Computed values

Within DFT-HSE06, monoclinic AuCaSrO₂Cl [#10] is found to have an E_form of -2.2 eV/atom.
orthorhombic digallium pentatelluride [#36] was studied in PET-OMAD-S+D3(BJ) (machine-learned potential), where its E_form equals -0.2 eV/atom.
Within PET-OMAD-S (machine-learned potential), Cs3Rb2AuBiSb [R3m] is found to have an E_form of -0.4 eV/atom.
Within DFT-r2SCAN, rhombohedral Cs₃K₂AuAs₂ (cesium potassium gold arsenide) [#166] is found to have an E_form of -0.6 eV/atom.